Computed values

We ran PET-OMat-S (machine-learned potential) on rhombohedral Ga<sub>6</sub>AlP<sub>5</sub>As<sub>2</sub> (space group R3m) and found that its formation energy per atom is -0.41 eV/atom.